| compound | space group | system | theory | remark | result |
|---|---|---|---|---|---|
| TaSSe | P63mc | sheet, 1 layer | DFT-LDA | - | density of states within about 0.2 eV of the Fermi energy 0.810 states/eV per atom |
| NbW$_4$ (010) | No. 69 | film 9.0 angstroms in thickness | DFT (PBEsol) | - | density of states within about 0.2 eV of the Fermi energy 0.701 states/eV per atom |
| Ba$_2$N (11-20) | No. 166 | film 9.8 angstroms in thickness | DFT (PBE) | - | density of states within about 0.2 eV of the Fermi energy 0.442 states/eV per atom |
| MoB2 | - | (11-20) film, about 11 Å thick, with Cr for the outermost Mo | DFT (PBEsol) | - | density of states within about 0.2 eV of the Fermi energy 0.460 states/eV per atom; DOS spin polarization near E$_F$ 3.00 %; maximum site-projected spin moment 1.783 μB |
| TiNiGa (10-10) | No. 189 | film 5.8 angstroms in thickness | r2SCAN meta-GGA | - | density of states within about 0.2 eV of the Fermi energy 0.945 states/eV per atom |
| rock-salt TiN | No. 225 | - | vdW-DF | - | density of states within about 0.2 eV of the Fermi energy 0.417 states/eV per atom; mean carrier speed at the Fermi energy 7.059 10⁵ m/s |
| anti-NiAs-type NbN (10-10) | - | film 10.3 angstroms in thickness | DFT (PBE) | - | density of states within about 0.2 eV of the Fermi energy 0.520 states/eV per atom |
| ordered W$_{0.5}$Mo$_{0.5}$Te$_2$ | No. 31 | 2D sheet, 2L | optB88-vdW | - | density of states within about 0.2 eV of the Fermi energy 0.223 states/eV per atom |
| Te | - | (001)-cut slab, ca. 10 Å thick, outermost tellurium exchanged for sulfur | WC | doubtful | density of states within about 0.2 eV of the Fermi energy 1.009 states/eV per atom |
| δ-TiH$_2$ (110) | - | film 14.1 angstroms in thickness | DFT (PBE) | - | density of states within about 0.2 eV of the Fermi energy 0.558 states/eV per atom |
| CoNi$_2$Si$_6$ (100) | No. 71 | film 7.6 angstroms in thickness | PW91 | - | density of states within about 0.2 eV of the Fermi energy 0.263 states/eV per atom |
| WC-type MoN (11-20) | No. 187 | film 5.7 angstroms in thickness | DFT-LDA | - | density of states within about 0.2 eV of the Fermi energy 0.499 states/eV per atom |
| ordered Sn$_{0.5}$Ge$_{0.5}$O$_2$ | - | (100)-cut slab, ~10 Å thick ({110} of the parent tetragonal lattice), outermost O replaced by Te | DFT-LDA | doubtful | density of states within about 0.2 eV of the Fermi energy 0.124 states/eV per atom |
| alpha-Sr2CrO4 | I4/mmm | (001) surface, 12.7 Å film | DFT (PBEsol) | - | density of states within about 0.2 eV of the Fermi energy 0.419 states/eV per atom; DOS spin polarization near E$_F$ 95.91 %; maximum site-projected spin moment 1.764 μB |
| orthorhombic NiGe (001) | - | film 8.6 angstroms in thickness | DFT-LDA | doubtful | density of states within about 0.2 eV of the Fermi energy 0.494 states/eV per atom |
| TaGe$_2$ | - | (0001)-cut slab, ca. 11 Å thick, outermost germanium exchanged for aluminum | DFT (PBEsol) | - | density of states within about 0.2 eV of the Fermi energy 0.561 states/eV per atom |
| ordered PtGe$_{0.5}$Si$_{0.5}$ (100) | No. 31 | film 5.4 angstroms in thickness | DFT (PBE) | - | density of states within about 0.2 eV of the Fermi energy 0.451 states/eV per atom |
| CuInO$_2$ | No. 156 | - | DFT (PBE) | - | density of states within about 0.2 eV of the Fermi energy 0.445 states/eV per atom; mean carrier speed at the Fermi energy 1.822 10⁵ m/s |
| FeB-type TiSi (010) | No. 62 | film 3.6 angstroms in thickness | DFT (PBEsol) | - | density of states within about 0.2 eV of the Fermi energy 0.876 states/eV per atom |
| PdNiGeSi | Pmn21 | - | r2SCAN meta-GGA | - | density of states within about 0.2 eV of the Fermi energy 0.303 states/eV per atom |
| ordered Hf$_{0.5}$Zr$_{0.5}$ (11-20) | No. 187 | film 7.9 angstroms in thickness | DFT (PBE) | doubtful | density of states within about 0.2 eV of the Fermi energy 0.923 states/eV per atom |
| TiRuO4 | Cmmm | (010) surface, 6.6 Å film | DFT (PBEsol) | - | density of states within about 0.2 eV of the Fermi energy 0.707 states/eV per atom; DOS spin polarization near E$_F$ -4.36 %; maximum site-projected spin moment 0.369 μB |
| CoAl | P-6m2 | (11-20) surface, 6.8 Å film | DFT (PBEsol) | - | density of states within about 0.2 eV of the Fermi energy 0.949 states/eV per atom; maximum site-projected spin moment 1.013 μB |
| YSn$_3$ | No. 221 | - | RPBE | doubtful | density of states within about 0.2 eV of the Fermi energy 0.464 states/eV per atom |
| PdNiSi$_2$ | No. 11 | - | DFT (PBE) | - | density of states within about 0.2 eV of the Fermi energy 0.310 states/eV per atom |
| TiCu$_2$ | - | (001)-cut slab, with a thickness of about 9 Å, orientation given in the ordered crystal's own axes | r2SCAN meta-GGA | - | density of states within about 0.2 eV of the Fermi energy 0.622 states/eV per atom |
| AuBi$_2$ (111) | No. 225 | film 12.3 angstroms in thickness | PW91 | - | density of states within about 0.2 eV of the Fermi energy 0.590 states/eV per atom |
| NbAsP | - | (100)-cut slab, ≈8-Å-thick layer with the outermost As substituted by Ge, indices in the ordered crystal's lattice basis | DFT-LDA | - | density of states within about 0.2 eV of the Fermi energy 0.505 states/eV per atom |
| KTiSe2 | R3m | - | DFT (PBE) | - | density of states within about 0.2 eV of the Fermi energy 0.436 states/eV per atom; mean carrier speed at the Fermi energy 2.020 10⁵ m/s; DOS spin polarization near E$_F$ 49.66 %; maximum site-projected spin moment 0.805 μB |
| Ag | - | (0001)-cut slab, ca. 7 Å thick, outermost silver exchanged for gold | DFT (PBEsol) | - | density of states within about 0.2 eV of the Fermi energy 0.304 states/eV per atom |
| FeCoB | No. 69 | - | r2SCAN meta-GGA | - | density of states within about 0.2 eV of the Fermi energy 0.534 states/eV per atom; DOS spin polarization near E$_F$ -52.85 %; maximum site-projected spin moment 2.320 μB |
| GaSb | - | (100) film, about 11 Å thick, with Bi for the outermost Sb | rev-vdW-DF2 | - | density of states within about 0.2 eV of the Fermi energy 0.335 states/eV per atom |